Computed values

compound, symmetry, system, functional, remark, result, expt.
triclinic MgAu8Ga2, "P-1, No. 2", "neutral Au vacancy defect (site 1 of 4), 33-atom simulation cell, with respect to the elemental phases", LDA, doubtful: it includes the strain energy of another functional's geometry, defect formation energy 1.09 eV, -
triclinic SrCl4, "P-1, No. 2", "Te substitutional on Cl (site 3 of 4), sublattice concentration 1/24", PBEsol+SOC, "doubtful: the moment doesn't fit the electron count, so bands are partly filled on this k-mesh", "net spin moment of the cell 0.774 μB; largest spin moment on one atom 0.309 μB; largest orbital moment on one atom, in size 0.109 μB", -
tetragonal CaCu2P2, "P4/nmm, No. 129", "neutral Cu vacancy defect (4-fold site), 30-atom simulation cell, with respect to the elemental phases", PET-OMat-S (machine-learned potential), -, defect formation energy 0.90 eV, -
tetragonal NiCu3, "I4/mmm, No. 139", "(100)-oriented surface, d_slab = 8.9 Å", WC, -, work function 4.71 eV, -
monoclinic diarsenic triselenide (As2Se3), "C2/m, No. 12", "atomically thin sheet, layer count 2", rev-vdW-DF2, -, calculated smallest direct gap 0.786 eV, "bulk As2Se3 (phase not stated): smallest direct gap = 2.2 eV (single crystal, optical absorption and photoconduction)"
monoclinic Ca3MgB16, "Pm, No. 6", -, PBEsol, -, density of states within about 0.4 eV of the Fermi level 0.028 states/eV per atom; energy of mixing from MgB4 and CaB4 in the Pnma structure 9.806 meV/atom, -
tetragonal ThRuSi3, "I4mm, No. 107", -, r2SCAN+SOC, -, volume 17.7 Å³ per atom, -
monoclinic NbMo3S8, "Cm, No. 8", -, r2SCAN+D3(BJ), -, volume 18.0 Å³ per atom, -
rhombohedral Cd5Zn2Se3Te4, "R3m, No. 160", "neutral Cd vacancy defect (site 1 of 5), 42-atom simulation cell, with respect to the elemental phases", r2SCAN+rVV10, doubtful: it includes the strain energy of another functional's geometry, defect formation energy 3.72 eV, -
Ag3SiTe4, Pmn21, "neutral Ag vacancy (site 1 of 2), 32-atom cell", PBEsol, -, mean outward shift of the defect site's first shell of neighbours -0.261 Å; largest shift of a host atom 0.436 Å, -
BaMg2P2O8, P-3, -, r2SCAN+D3(BJ)-ATM, -, calculated band gap 5.51 eV, -
trigonal ordered WS0.25Te1.75, "P3m1, No. 156", "neutral Te vacancy defect (site 7 of 7), 36-atom simulation cell, with respect to the elemental phases", PBEsol, doubtful: it includes the strain energy of another functional's geometry, defect formation energy 2.45 eV, -
tetragonal Ag4Cu3, "I4mm, No. 107", "(100)-oriented surface, d_slab = 4.2 Å", PET-OMat-S (machine-learned potential), -, surface energy 1.10 J/m², -
Zr3Cr8Al, P3m1, "neutral Zr vacancy (next to 12 Cr and 4 Zr), 36-atom cell, from the pure elements", LDA, doubtful: it includes the strain energy of another functional's geometry, defect formation energy 4.88 eV, -
triclinic La3Au3Zn8, "P-1, No. 2", "neutral Au self-interstitial, calculated in a cell of 28 atoms", r2SCAN+SOC, -, density of states within about 0.4 eV of the Fermi level 0.458 states/eV per atom, -
monoclinic TaMo3Ge4Si4, "Pm, No. 6", "As substitutional on Si (next to 3 Ge, 3 Mo, 2 Si and 2 Ta), sublattice concentration 1/8", optPBE-vdW, doubtful: it includes the strain energy of another functional's geometry, substitution energy 0.01 eV, -
tetragonal BaPdCuSb2, "P4/nmm, No. 129", "(100)-oriented surface, d_slab = 9.3 Å", PET-MAD-S 1.6 (machine-learned potential), -, surface energy 0.68 J/m², -
RbNaS, P4/nmm, "(100) surface, 9.3 Å film", r²SCAN, -, ionization potential 3.59 eV, -
C54 titanium disilicide, -, "Li substitutional on Ti, 25% Li-doped", r²SCAN, -, lattice constant a 4.724 Å; lattice constant b 8.276 Å; lattice constant c 8.653 Å; mean distance from the doped site to its 10 nearest neighbours 2.729 Å; change in volume per atom 0.937 %, -
tetragonal Ga6Sn, "P4/nbm, No. 125", "(100)-oriented surface, d_slab = 8.6 Å", r²SCAN, -, surface energy 0.55 J/m², -
rhombohedral Zn17AgSe18, "R3m, No. 160", -, LDA, -, calculated widest gap near the Fermi level 0.916 eV; calculated gap between filled and empty levels 0.000 eV, -
Ti3Ni3Ge2Si, P-62m, "(10-10) surface, 5.3 Å film", LDA, -, work function 3.74 eV, -
CrFe2Al, P4/mmm, "neutral Al vacancy, 32-atom cell, from the pure elements", BEEF-vdW, doubtful: it includes the strain energy of another functional's geometry, defect formation energy 3.07 eV, -
Mg4RhAu2Ag, R-3m, "Sn substituting for Mg (next to 3 Ag, 4 Au, 6 Mg and 1 Rh), 1 in 16", MS0, doubtful: it includes the strain energy of another functional's geometry, substitution energy 0.56 eV, -